DFT results

crystal; space group; method; result
DyNiB₄; I4/mmm; r2SCAN meta-GGA; "rms atomic displacement of dysprosium per Cartesian direction at 298 K 0.061 Å; rms atomic displacement of nickel per Cartesian direction at 298 K 0.057 Å; rms atomic displacement of boron per Cartesian direction at 298 K 0.064 Å"
spinel CuZr₂S₄; -; r2SCAN meta-GGA; "rms atomic displacement of copper per Cartesian direction at 298 K 0.103 Å; rms atomic displacement of zirconium per Cartesian direction at 298 K 0.091 Å; rms atomic displacement of sulfur per Cartesian direction at 298 K 0.087 Å"
MnAlCrO₄ spinel; Imma; r2SCAN+U; "rms atomic displacement of manganese per Cartesian direction at 298 K 0.069 Å; rms atomic displacement of aluminum per Cartesian direction at 298 K 0.061 Å; rms atomic displacement of chromium per Cartesian direction at 298 K 0.057 Å; rms atomic displacement of oxygen per Cartesian direction at 298 K 0.067 Å"
NdB3O6; C2/c; r2SCAN meta-GGA; "rms atomic displacement of neodymium per Cartesian direction at 298 K 0.065 Å; rms atomic displacement of boron per Cartesian direction at 298 K 0.070 Å; rms atomic displacement of oxygen per Cartesian direction at 298 K 0.086 Å"
LaAsTe; Pnma; r2SCAN+rVV10; "rms atomic displacement of lanthanum per Cartesian direction at 298 K 0.082 Å; rms atomic displacement of arsenic per Cartesian direction at 298 K 0.091 Å; rms atomic displacement of tellurium per Cartesian direction at 298 K 0.089 Å"
La₂CuInS₅; Cmc2₁; r2SCAN meta-GGA; "rms atomic displacement of lanthanum per Cartesian direction at 298 K 0.086 Å; rms atomic displacement of copper per Cartesian direction at 298 K 0.116 Å; rms atomic displacement of indium per Cartesian direction at 298 K 0.094 Å; rms atomic displacement of sulfur per Cartesian direction at 298 K 0.090 Å"
CaAg₂ZnF₈; P1̄; r2SCAN meta-GGA; "rms atomic displacement of silver per Cartesian direction at 298 K 0.104 Å; rms atomic displacement of calcium per Cartesian direction at 298 K 0.123 Å; rms atomic displacement of zinc per Cartesian direction at 298 K 0.104 Å; rms atomic displacement of fluorine per Cartesian direction at 298 K 0.151 Å"
ZrPtAl; P6̄2m; r2SCAN meta-GGA; "rms atomic displacement of zirconium per Cartesian direction at 298 K 0.074 Å; rms atomic displacement of platinum per Cartesian direction at 298 K 0.073 Å; rms atomic displacement of aluminum per Cartesian direction at 298 K 0.077 Å"
Cu₂MgCr₄S₈; R3̄m; r2SCAN meta-GGA; "rms atomic displacement of copper per Cartesian direction at 298 K 0.120 Å; rms atomic displacement of magnesium per Cartesian direction at 298 K 0.098 Å; rms atomic displacement of chromium per Cartesian direction at 298 K 0.071 Å; rms atomic displacement of sulfur per Cartesian direction at 298 K 0.076 Å"
Ga3AlP4; I-42m; r2SCAN meta-GGA; "rms atomic displacement of gallium per Cartesian direction at 298 K 0.083 Å; rms atomic displacement of aluminum per Cartesian direction at 298 K 0.082 Å; rms atomic displacement of phosphorus per Cartesian direction at 298 K 0.078 Å"
Cu₂InGaTe₄; I4̄2m; r2SCAN+rVV10; "rms atomic displacement of copper per Cartesian direction at 298 K 0.131 Å; rms atomic displacement of indium per Cartesian direction at 298 K 0.116 Å; rms atomic displacement of gallium per Cartesian direction at 298 K 0.110 Å; rms atomic displacement of tellurium per Cartesian direction at 298 K 0.106 Å"
LaCu; Pnma; r2SCAN meta-GGA; "rms atomic displacement of lanthanum per Cartesian direction at 298 K 0.117 Å; rms atomic displacement of copper per Cartesian direction at 298 K 0.124 Å"